Simulation summary

compound	case	functional	remark	result
unmodified tungsten (110)	ordered monolayer of the amine C4H11N (R-NH2 → RNH2*, R = butyl)	BEEF-vdW on rev-vdW-DF2 geometries	not checked against measurements; a small difference, which magnifies errors	differential reaction energy per molecule from 3.54 to 4.04 molecules/nm² (negative = favorable) -0.6 eV; differential reaction energy per molecule from 4.04 to 4.72 molecules/nm² (negative = favorable) -1.0 eV
bare Cu(111) slab	inhibitor layer of diethyl sulfide (bound by Et2S → C4H9S* + ½ H2), A = 1.48 nm² per cell	optB88-vdW//r2SCAN+rVV10	r2SCAN+rVV10 missed its lab check on layers' densities and losses; the full layer is unfavourable at 200 °C and 100 Pa	ΔE_rxn per added molecule, 2 → 2.7 nm⁻² -0.05 eV; ΔE_rxn per added molecule, 2.7 → 3.4 nm⁻² 0.52 eV